Crystal; Symmetry; System; Theory; Remark; Result; measured
CaY2ZrP4; P2/m; neutral Y vacancy (site 2 of 2), 32-atom cell; MS-PBEl; -; mean density of states in a window of roughly ±0.4 eV centred on EF 0.361 states/eV per atom; -
Ti₄AuGaC₂; P6̄m2, no. 187; -; DFT (PBEsol); doubtful: the average over energy may be far from the value at the Fermi level itself, and can even change the other way; mean density of states in a window of roughly ±0.4 eV centred on EF 0.570 states/eV per atom; -
YGaAl₂; P4/mmm, no. 123; silicon substitutional on aluminum, 1 in 16; DFT (r2SCAN); -; mean density of states in a window of roughly ±0.4 eV centred on EF 0.327 states/eV per atom; -
Si₄CGe₃; Pmm2, no. 25; lead substitutional on silicon (site 8 of 8), 6.25% Pb; DFT (r2SCAN); -; mean density of states in a window of roughly ±0.4 eV centred on EF 0.094 states/eV per atom; -
Hf2Ta2C3N; Pmmm; neutral C-on-N antisite, 32-atom cell; hybrid DFT (HSE06); -; mean density of states in a window of roughly ±0.4 eV centred on EF 0.183 states/eV per atom; -
Zr₅TiN₆; C2/m, no. 12; neutral zirconium vacancy (site 2 of 3), 36-atom cell; r²SCAN+SOC; -; mean density of states in a window of roughly ±0.4 eV centred on EF 0.322 states/eV per atom; -
Ga₃Al₂N₃As₂; R3m, no. 160; tin substitutional on arsenic (next to 4 Ga), 12.5% Sn; DFT (r2SCAN); doubtful; mean density of states in a window of roughly ±0.4 eV centred on EF 0.124 states/eV per atom; -
Fe₇Al₂; P3̄m1, no. 164; -; hybrid DFT (HSE06); -; "mean density of states in a window of roughly ±0.4 eV centred on EF 0.316 states/eV per atom; degree of spin polarisation around EF -21.41 %; maximum atom-resolved spin moment 2.885 μB"; -
PdAu; C2/m, no. 12; neutral hydrogen at an interstitial site, 36-atom cell; DFT (PBEsol); doubtful: the average over energy may be far from the value at the Fermi level itself, and can even change the other way; mean density of states in a window of roughly ±0.4 eV centred on EF 0.866 states/eV per atom; -
YMnCrSi₂; I4̄m2, no. 119; iron substitutional on manganese, 1 in 5; DFT (PBEsol); doubtful; "mean density of states in a window of roughly ±0.4 eV centred on EF 0.695 states/eV per atom; degree of spin polarisation around EF 13.74 %; cell spin magnetic moment 3.105 μB; maximum atom-resolved spin moment 2.030 μB"; -
Al₂PAs; R3̄m, no. 166; neutral antisite arsenic on the aluminum sublattice (next to 6 As), 32-atom cell; r²SCAN+SOC; -; mean density of states in a window of roughly ±0.4 eV centred on EF 0.258 states/eV per atom; -
Y₃AsTe₂; P3̄m1, no. 164; -; r²SCAN+SOC; -; mean density of states in a window of roughly ±0.4 eV centred on EF 0.475 states/eV per atom; -
AgInSe2; R-3m; Sn substituting for In, 1 in 7; OFR2; -; mean density of states in a window of roughly ±0.4 eV centred on EF 0.268 states/eV per atom; -
V₂IrC; P6₃/mmc, no. 194; neutral antisite vanadium on the iridium sublattice, 32-atom cell; DFT (PBEsol); -; mean density of states in a window of roughly ±0.4 eV centred on EF 0.665 states/eV per atom; -
RhPtNi₂Ge₂; P4mm, no. 99; neutral rhodium vacancy, 24-atom cell; DFT (LDA); -; mean density of states in a window of roughly ±0.4 eV centred on EF 0.423 states/eV per atom; -
CoSn₂; I4/mcm, no. 140; antimony substitutional on tin, 6.25% Sb; r²SCAN+rVV10; -; mean density of states in a window of roughly ±0.4 eV centred on EF 0.477 states/eV per atom; -
PtPd₁₄Bi; Amm2, no. 38; neutral palladium vacancy (site 2 of 7), 32-atom cell; r²SCAN+rVV10+SOC; -; mean density of states in a window of roughly ±0.4 eV centred on EF 1.367 states/eV per atom; -
Ta2Al; I41/amd; neutral N interstitial, 24-atom cell; HSEsol; -; mean density of states in a window of roughly ±0.4 eV centred on EF 0.365 states/eV per atom; -
Rh₂Cu; P3̄m1, no. 164; neutral rhodium vacancy, 27-atom cell; DFT (r2SCAN); -; mean density of states in a window of roughly ±0.4 eV centred on EF 1.180 states/eV per atom; -
cubic CoO; Fm3̄m, no. 225; -; MVS; -; "mean density of states in a window of roughly ±0.4 eV centred on EF 1.224 states/eV per atom; degree of spin polarisation around EF -99.34 %; maximum atom-resolved spin moment 2.720 μB"; ordered moment 3.8 μB (for Co, bulk)
Y₃SeS₂; P3̄m1, no. 164; neutral selenium vacancy, 24-atom cell; DFT (PBEsol); -; mean density of states in a window of roughly ±0.4 eV centred on EF 0.483 states/eV per atom; -
Ta2WMo5N8; P3m1; Bi substituting for Mo (site 2 of 5), 20% Bi; DFT (PBEsol); -; mean density of states in a window of roughly ±0.4 eV centred on EF 0.402 states/eV per atom; -
Rb2AgBr3Cl; Amm2; -; optB86b-vdW; -; mean density of states in a window of roughly ±0.4 eV centred on EF 0.336 states/eV per atom; -
Hf₂Ti₃Nb₃C₄; P3m1, no. 156; phosphorus substitutional on carbon (site 3 of 4), 1 in 16; hybrid DFT (HSE06); -; mean density of states in a window of roughly ±0.4 eV centred on EF 0.499 states/eV per atom; -